First-principles data

1. ordered GaAs0.6Sb0.4 (No. 8), ε_biax = -2.4% in the (001) plane: MACE-MPA-0 (machine-learned potential) atomic volume 25.3 A^3/atom